First-principles data

## Mg2ScCu [I4/mmm], (100) surface, 11.1 Å film
WC results
remark: doubtful
electronic DOS in a window of about ±0.2 eV centered on the Fermi energy: 0.698 states/eV per atom

## ZrIrGe [Pnma, #62]
rev-vdW-DF2 results
electronic DOS in a window of about ±0.4 eV centered on the Fermi energy: 0.562 states/eV per atom

## MgAg$_5$Zn$_2$ [I4/mcm, #140], neutral Zn on the Mg site, 32-atom cell, from the pure elements
HSE results
remark: doubtful: it includes the strain energy of another functional's geometry
formation energy: 0.27 eV

## (110)-oriented Cs$_2$KIrF$_6$ surface [Fm$\bar{3}$m, #225], 12.8 Å film
HSE results
calculated smallest direct gap: 3.560 eV

## Ti$_6$In$_2$N, (111) film, about 10 Å thick (on the ordered crystal's own axes), with Al for the outermost In
r²SCAN results
electronic DOS in a window of about ±0.2 eV centered on the Fermi energy: 0.775 states/eV per atom
electron spin polarization in an energy window around E$_F$: -3.74 %
largest atomic spin magnetic moment: 0.697 Bohr magnetons

## Hf$_3$Co$_2$Ga$_4$ [P3, #143], neutral vacant Co site (next to 3 Ga and 6 Hf), 27-atom cell, from the pure elements
r²SCAN results
formation energy: 1.57 eV

## CaRuC [P4/nmm, #129]
r²SCAN results
electronic DOS in a window of about ±0.4 eV centered on the Fermi energy: 0.434 states/eV per atom
VRH shear modulus G: 38.16 GPa
VRH-averaged elastic modulus E: 94.72 GPa
C$_{13}$: 17.51 GPa
C$_{33}$: 70.60 GPa
C$_{44}$: 15.42 GPa

## (101)-oriented Fe$_5$Co$_4$Pd surface [P4/m, #83], 10.4 Å film
r2SCAN+rVV10 results
calculated bandgap: 0.00 eV

## Ac$_2$MnNiO$_6$ [C2/m, #12], neutral vacant Ni site, 40-atom cell
BEEF-vdW results
total spin magnetic moment of the cell: 16 Bohr magnetons
largest atomic spin magnetic moment: 2.834 Bohr magnetons

## BaSr [I41/amd]
r2SCAN-L results
remark: doubtful: it includes the strain energy of another functional's geometry
E$_f$: 0.00 eV atom⁻¹

## Li$_2$FeAlO$_4$ [Pmn2$_1$, #31]
LDA results
largest atomic spin magnetic moment: 3.532 Bohr magnetons

## ScSb$_5$Se$_6$Te$_3$, As-for-Te substitution (site 3 of 3) in a sheet, 1 in 9
HSE results
remark: doubtful: the k-mesh, or the interpolation on it, may be too coarse
vacuum work function: 5.21 eV

## LiVSe$_2$ [R3m, #160], Mg-for-vanadium substitution, 1 in 7
r²SCAN results
remark: doubtful: the cells may be in different spin or electronic states, so their differences needn't come from the stated change
energy of substitution: -1.31 eV

## NiIn2GeO6 [R3], neutral Ni-on-Ge antisite, 40-atom cell
GGA-PBEsol results
calculated maximum gap around the Fermi energy: 0.366 eV
calculated highest occupied to lowest unoccupied eigenvalue gap: 0.366 eV

## (010)-oriented Sc$_2$Se$_3$ surface [Fddd, #70], 5.4 Å film
r²SCAN results
E$_{vac}$ − E$_{CBM}$: 4.04 eV

## SrPb$_2$O$_2$Cl$_2$ [C2/m, #12]
MN12-SX results
calculated maximum gap around the Fermi energy: 3.403 eV
calculated highest occupied to lowest unoccupied eigenvalue gap: 3.403 eV

## Cr$_2$Co [I4/mmm, #139]
MACE-MPA-0 (machine-learned potential) results
compression modulus: 183 GPa

## FeSi [Pm$\bar{3}$m, #221], Ge-for-Fe substitution, 1 in 16
LDA results
remark: doubtful: it includes the strain energy of another functional's geometry
energy of substitution: 5.38 eV

## (11$\bar{2}$0)-oriented Co$_2$Pd$_3$Ni surface [P3m1, #156], 3.9 Å film
HSE results
remark: doubtful: it includes the strain energy of another functional's geometry
E$_{surf}$: 1.57 J m⁻²

## Hf5CN4 [I4/mmm]
BEEF-vdW results
remark: doubtful
electronic DOS in a window of about ±0.4 eV centered on the Fermi energy: 0.259 states/eV per atom

## Y$_2$TiPt$_3$Al$_4$ [P$\bar{4}$m2, #115], neutral Y on the Pt site (5-fold site), 30-atom cell, from the pure elements
r²SCAN results
formation energy: 4.83 eV

## Sc6RuTe2 [P31m], I substituting for Te, 1 in 6
GGA-PBEsol results
electronic DOS in a window of about ±0.4 eV centered on the Fermi energy: 0.947 states/eV per atom

## (010)-oriented ZnSnO$_3$ surface [Pnc2, #30], 7.8 Å film
GGA-PBEsol results
E$_{surf}$: 1.17 J m⁻²

## (010)-oriented Ca$_3$Cu$_4$Si$_2$ surface [C2/m, #12], 4.0 Å film
SG4 results
remark: doubtful: it includes the strain energy of another functional's geometry
E$_{surf}$: 1.11 J m⁻²

## Ag$_2$AlGaTe$_4$ [P2$_1$, #4]
PET-OMat-S (machine-learned potential) results
shear sound speed (polycrystalline): 1.634 km/s
elastic Debye temperature θ$_D$: 173.0 K

## Hf$_4$ZrCN$_4$ [I4mm, #107], O-for-N substitution (site 1 of 4), 1 in 20
r²SCAN results
electronic DOS in a window of about ±0.4 eV centered on the Fermi energy: 0.260 states/eV per atom

## (110)-oriented HfCoNiGa surface [F$\bar{4}$3m, #216], 6.3 Å film
HSE results
vacuum work function: 4.18 eV

## MgHg$_2$Te$_3$ [Imm2, #44]
r²SCAN results
m$_e$*: 0.06 m0

## PtNiZn$_3$ [C2/c, #15]
r²SCAN results
unit-cell parameter a: 4.444 Å
unit-cell parameter b: 13.72 Å
unit-cell parameter c: 4.445 Å
ρ: 11.38 g/cm3
avg. NN distance r$_{NN}$: 2.585 Å
lattice angle β of the conventional cell: 104.3 deg

## VW2TaS8 [P3m1], neutral W vacancy (site 2 of 2), 36-atom cell
HSE06+D3(BJ) results
remark: doubtful
total spin magnetic moment of the cell: 5.712 Bohr magnetons

## (100)-oriented PuPd$_2$Si$_2$ surface [I4/mmm, #139], 4.0 Å film
TASK results
remark: not the ground state
total magnetic moment per atom: 1.13 μB/atom

## VSn$_3$S$_4$Te$_4$ [P3m1, #156], Sb-for-S substitution (site 4 of 4), 1 in 12
BEEF-vdW results
remark: doubtful: the cells may differ in a second way, such as a distortion that only some of them made, so their differences needn't come from the stated change
electronic DOS in a window of about ±0.4 eV centered on the Fermi energy: 0.636 states/eV per atom
electron spin polarization in an energy window around E$_F$: 21.47 %
total spin magnetic moment of the cell: 3.794 Bohr magnetons
largest atomic spin magnetic moment: 1.475 Bohr magnetons